* reaction Mo(cyclo[CCHCHCHCH])(Cp)* → Mo(Cp)* + cyclo[CCHCHCHCH]* on Si-terminated tetragonal MoSi2(112): harmonic transition-state theory on optB88-vdW//rev-vdW-DF2 (remark: the same calculation in rev-vdW-DF2 missed its lab check on barriers) decadic logarithm of the forward rate coefficient in s⁻¹ at 200 °C 9.2, decadic logarithm of the forward rate coefficient in s⁻¹ at 300 °C 10.1, decadic logarithm of the forward rate coefficient in s⁻¹ at 400 °C 10.6, log10 k$_b$ (s⁻¹ per site, unit coverages) at 300 °C 1.2
* the reaction SiF(CH3)2* → SiFCH3* + CH3* on Ru(0001): harmonic transition-state theory on RPBE//rev-vdW-DF2 decadic logarithm of the forward rate coefficient in s⁻¹ at 200 °C 10.0, decadic logarithm of the forward rate coefficient in s⁻¹ at 300 °C 10.5, decadic logarithm of the forward rate coefficient in s⁻¹ at 400 °C 10.8, log10 k$_b$ (s⁻¹ per site, unit coverages) at 300 °C 6.7
* I abstraction from SiIN(C(CH$_3$)(NCH(CH$_3$)$_2$))(CH(CH$_3$)$_2$)* by the Ni-terminated δ-Ni$_2$Si(100) surface (axes b < a < c) to form SiN(C(CH$_3$)(NCH(CH$_3$)$_2$))(CH(CH$_3$)$_2$)* + I*: harmonic transition-state theory on rev-vdW-DF2 (remark: this method missed its lab check on barriers; the barrier may be too low, as DFT didn't follow the whole path) decadic logarithm of the forward rate coefficient in s⁻¹ at 200 °C 11.9, decadic logarithm of the forward rate coefficient in s⁻¹ at 300 °C 11.9, decadic logarithm of the forward rate coefficient in s⁻¹ at 400 °C 12.0
* transfer of one nitrogen atom from adsorbed MoNCl$_4$ to the Mo/N-terminated β-Mo$_2$N(001) surface to leave adsorbed MoCl$_4$: harmonic transition-state theory on RPBE//rev-vdW-DF2 (remark: the program warned about an electronic state; a much lower path may exist) decadic logarithm of the forward rate coefficient in s⁻¹ at 200 °C -8.0, decadic logarithm of the forward rate coefficient in s⁻¹ at 300 °C -4.4, decadic logarithm of the forward rate coefficient in s⁻¹ at 400 °C -1.9, log10 k$_b$ (s⁻¹ per site, unit coverages) at 300 °C -9.0
* reaction CH* → C* + H* on Si-terminated TiSi(210) (axes b < c < a): harmonic transition-state theory on rev-vdW-DF2 (remark: this method missed its lab check on barriers) decadic logarithm of the forward rate coefficient in s⁻¹ at 200 °C -1.3, decadic logarithm of the forward rate coefficient in s⁻¹ at 300 °C 1.2, decadic logarithm of the forward rate coefficient in s⁻¹ at 400 °C 3.0
* bond-breaking step that turns adsorbed CH$_3$CH$_2$CH$_2$ into adsorbed CH$_3$CHCH$_2$ plus hydrogen adatom on Al/Ni-terminated NiAl(110): harmonic transition-state theory on r²SCAN+rVV10//rev-vdW-DF2 (remark: the same calculation in rev-vdW-DF2 missed its lab check on barriers) decadic logarithm of the forward rate coefficient in s⁻¹ at 200 °C 6.7, decadic logarithm of the forward rate coefficient in s⁻¹ at 300 °C 7.8, decadic logarithm of the forward rate coefficient in s⁻¹ at 400 °C 8.5, log10 k$_b$ (s⁻¹ per site, unit coverages) at 300 °C 6.7
* decomposition of adsorbed SiH$_3$N(CH$_3$)$_2$ to adsorbed N(CH$_3$)$_2$ and SiH$_3$ over Ni/Si-terminated NiSi(111) with 2.6 preadsorbed silicon atoms per square nanometer, 1.16 nm² cell: harmonic transition-state theory on rev-vdW-DF2 (remark: this method missed its lab check on clean surfaces' barriers; may be too fast, as any rise to the separated fragments isn't counted) decadic logarithm of the forward rate coefficient in s⁻¹ at 200 °C 8.9, decadic logarithm of the forward rate coefficient in s⁻¹ at 300 °C 9.5, decadic logarithm of the forward rate coefficient in s⁻¹ at 400 °C 10.0, log10 of the reactive sticking coefficient at 300 °C -1.2
* the reaction Al(acac)(CH3)* → Al(CH3)* + acac* on Ni(111), acac: acetylacetonate: harmonic transition-state theory on RPBE//rev-vdW-DF2 decadic logarithm of the forward rate coefficient in s⁻¹ at 200 °C 1.5, decadic logarithm of the forward rate coefficient in s⁻¹ at 300 °C 3.5, decadic logarithm of the forward rate coefficient in s⁻¹ at 400 °C 5.0, log10 k$_b$ (s⁻¹ per site, unit coverages) at 300 °C 10.0
* AlCl$_2$(ads) → AlCl(ads) + Cl(ads) on the Rh(211) surface: harmonic transition-state theory on RPBE//rev-vdW-DF2 decadic logarithm of the forward rate coefficient in s⁻¹ at 200 °C 13.0, decadic logarithm of the forward rate coefficient in s⁻¹ at 300 °C 13.0, decadic logarithm of the forward rate coefficient in s⁻¹ at 400 °C 12.9, log10 k$_b$ (s⁻¹ per site, unit coverages) at 300 °C 7.6
* reaction Al(EtCp)Cl* → Al(EtCp)* + Cl* on Al-terminated RuAl(100): harmonic transition-state theory on r²SCAN+rVV10//rev-vdW-DF2 (remark: the same calculation in rev-vdW-DF2 missed its lab check on barriers) decadic logarithm of the forward rate coefficient in s⁻¹ at 200 °C 8.7, decadic logarithm of the forward rate coefficient in s⁻¹ at 300 °C 9.4, decadic logarithm of the forward rate coefficient in s⁻¹ at 400 °C 9.9
* reaction Mo(CH2CHCH2)Cp(CO)2* + O* → Mo(cyclo[CCHCHCHCH])(CH2CHCH2)(CO)2* + OH* on Mo(111): harmonic transition-state theory on optB88-vdW//rev-vdW-DF2 (remark: the same calculation in rev-vdW-DF2 missed its lab check on barriers; a lower minimum lies just before the saddle) log10 of the forward rate coefficient in s⁻¹ per surface site at 200 °C, for unit coverages of the reactants 10.1, log10 of the forward rate coefficient in s⁻¹ per surface site at 300 °C, for unit coverages of the reactants 10.6, log10 of the forward rate coefficient in s⁻¹ per surface site at 400 °C, for unit coverages of the reactants 10.9
* reaction Ir(EtCp)(cod)* → Ir(cyclo[C(CHCH3)CHCHCHCH])(cod)* + H* on Ir(111), cod: 1,5-cyclooctadiene: harmonic transition-state theory on r²SCAN+rVV10//rev-vdW-DF2 (remark: the same calculation in rev-vdW-DF2 missed its lab check on barriers) decadic logarithm of the forward rate coefficient in s⁻¹ at 200 °C 10.0, decadic logarithm of the forward rate coefficient in s⁻¹ at 300 °C 10.4, decadic logarithm of the forward rate coefficient in s⁻¹ at 400 °C 10.7, log10 k$_b$ (s⁻¹ per site, unit coverages) at 300 °C -18.4, log10 of the reactive sticking coefficient at 300 °C 0.0
* CH$_3$NCH* dissociation into CH$_3$N* and CH* on the Al/Co-terminated CoAl(110) surface: harmonic transition-state theory on optB88-vdW//rev-vdW-DF2 (remark: the same calculation in rev-vdW-DF2 missed its lab check on barriers) decadic logarithm of the forward rate coefficient in s⁻¹ at 200 °C 2.4, decadic logarithm of the forward rate coefficient in s⁻¹ at 300 °C 4.3, decadic logarithm of the forward rate coefficient in s⁻¹ at 400 °C 5.7, log10 k$_b$ (s⁻¹ per site, unit coverages) at 300 °C 1.9
* BH$_2$OCH(CH$_2$N(CH$_3$)$_2$)(CH$_3$)* → dmap* + BH$_2$* on Cu(111), dmap: 1-dimethylamino-2-propoxide: harmonic transition-state theory on RPBE//rev-vdW-DF2 (remark: the reactant is unbound in this method, so this means little) decadic logarithm of the forward rate coefficient in s⁻¹ at 200 °C -1.2, decadic logarithm of the forward rate coefficient in s⁻¹ at 300 °C 1.3, decadic logarithm of the forward rate coefficient in s⁻¹ at 400 °C 3.0
* the reaction Al(Cp)* → Al* + (Cp)* on Al-terminated Al3Ti(110): harmonic transition-state theory on rev-vdW-DF2 (remark: this method missed its lab check on barriers) decadic logarithm of the forward rate coefficient in s⁻¹ at 200 °C 4.6, decadic logarithm of the forward rate coefficient in s⁻¹ at 300 °C 6.0, decadic logarithm of the forward rate coefficient in s⁻¹ at 400 °C 7.0, log10 k$_b$ (s⁻¹ per site, unit coverages) at 300 °C 9.3, log10 of the reactive sticking coefficient at 300 °C 0.0
* reaction HBr* → Br* + H* on N-terminated ε-TaN(10-11): harmonic transition-state theory on rev-vdW-DF2 (remark: this method missed its lab check on barriers; the saddle is mainly another motion than the bond's breaking) decadic logarithm of the forward rate coefficient in s⁻¹ at 200 °C 11.6, decadic logarithm of the forward rate coefficient in s⁻¹ at 300 °C 11.9, decadic logarithm of the forward rate coefficient in s⁻¹ at 400 °C 12.0, log10 k$_b$ (s⁻¹ per site, unit coverages) at 300 °C -11.2, log10 of the reactive sticking coefficient at 300 °C 0.0
* the reaction CH2C(CH)CH2* → CH2CCH2* + CH* on Al/Rh-terminated RhAl(110): harmonic transition-state theory on rev-vdW-DF2 (remark: this method missed its lab check on barriers; the saddle has no imaginary mode on a rigid slab) decadic logarithm of the forward rate coefficient in s⁻¹ at 200 °C 5.7, decadic logarithm of the forward rate coefficient in s⁻¹ at 300 °C 7.1, decadic logarithm of the forward rate coefficient in s⁻¹ at 400 °C 8.1, log10 k$_b$ (s⁻¹ per site, unit coverages) at 300 °C 9.6
* H$_2$O(a) + I(a) → HI(a) + OH(a) on Al$_3$Ta(110) (Al-terminated): harmonic transition-state theory on r²SCAN+rVV10//rev-vdW-DF2 (remark: the same calculation in rev-vdW-DF2 missed its lab check on barriers; a lower minimum lies just before the saddle) log10 of the forward rate coefficient in s⁻¹ per surface site at 200 °C, for unit coverages of the reactants 5.9, log10 of the forward rate coefficient in s⁻¹ per surface site at 300 °C, for unit coverages of the reactants 6.8, log10 of the forward rate coefficient in s⁻¹ per surface site at 400 °C, for unit coverages of the reactants 7.5
* formation of surface-bound ethylcyclopentadienyl and SiCl$_3$ from adsorbed cyclo[C(CH$_2$CH$_3$)(SiCl$_3$)CHCHCHCH] on the Si termination of NiSi$_2$(111): harmonic transition-state theory on r²SCAN+rVV10//rev-vdW-DF2 (remark: the same calculation in rev-vdW-DF2 missed its lab check on barriers) decadic logarithm of the forward rate coefficient in s⁻¹ at 200 °C -2.8, decadic logarithm of the forward rate coefficient in s⁻¹ at 300 °C 0.4, decadic logarithm of the forward rate coefficient in s⁻¹ at 400 °C 2.6, log10 k$_b$ (s⁻¹ per site, unit coverages) at 300 °C -9.3, log10 of the reactive sticking coefficient at 300 °C -9.8
* bond-breaking step that turns adsorbed NHNH into adsorbed NHN plus hydrogen adatom on Hf/N-terminated HfN(100): harmonic transition-state theory on rev-vdW-DF2 (remark: this method missed its lab check on barriers; the program warned about an electronic state) decadic logarithm of the forward rate coefficient in s⁻¹ at 200 °C 0.6, decadic logarithm of the forward rate coefficient in s⁻¹ at 300 °C 2.8, decadic logarithm of the forward rate coefficient in s⁻¹ at 400 °C 4.3, log10 k$_b$ (s⁻¹ per site, unit coverages) at 300 °C 4.5, log10 of the reactive sticking coefficient at 300 °C 0.0
* CH$_2$NC* dissociation into CH$_2$* and CN* on W(110): harmonic transition-state theory on r²SCAN+rVV10//rev-vdW-DF2 (remark: the same calculation in rev-vdW-DF2 missed its lab check on barriers) decadic logarithm of the forward rate coefficient in s⁻¹ at 200 °C 7.8, decadic logarithm of the forward rate coefficient in s⁻¹ at 300 °C 8.8, decadic logarithm of the forward rate coefficient in s⁻¹ at 400 °C 9.5, log10 k$_b$ (s⁻¹ per site, unit coverages) at 300 °C -7.1
* CHNH$_2$(ads) → CNH$_2$(ads) + H(ads) on C54-TiSi$_2$(131) (Si/Ti termination, a < b < c): harmonic transition-state theory on rev-vdW-DF2 (remark: this method missed its lab check on barriers) decadic logarithm of the forward rate coefficient in s⁻¹ at 200 °C 6.4, decadic logarithm of the forward rate coefficient in s⁻¹ at 300 °C 7.6, decadic logarithm of the forward rate coefficient in s⁻¹ at 400 °C 8.4, log10 k$_b$ (s⁻¹ per site, unit coverages) at 300 °C 8.5
* SiI* → I* + Si* on Si-terminated tetragonal WSi$_2$(112): harmonic transition-state theory on rev-vdW-DF2 (remark: this method missed its lab check on barriers) decadic logarithm of the forward rate coefficient in s⁻¹ at 200 °C 11.9, decadic logarithm of the forward rate coefficient in s⁻¹ at 300 °C 11.9, decadic logarithm of the forward rate coefficient in s⁻¹ at 400 °C 12.0, log10 k$_b$ (s⁻¹ per site, unit coverages) at 300 °C 6.8
* SiFI$_2$* → SiFI* + I* on the Si-terminated TaSi$_2$(10$\bar{1}$2) surface: harmonic transition-state theory on r²SCAN+rVV10//rev-vdW-DF2 (remark: the same calculation in rev-vdW-DF2 missed its lab check on barriers) decadic logarithm of the forward rate coefficient in s⁻¹ at 200 °C 11.5, decadic logarithm of the forward rate coefficient in s⁻¹ at 300 °C 11.7, decadic logarithm of the forward rate coefficient in s⁻¹ at 400 °C 11.9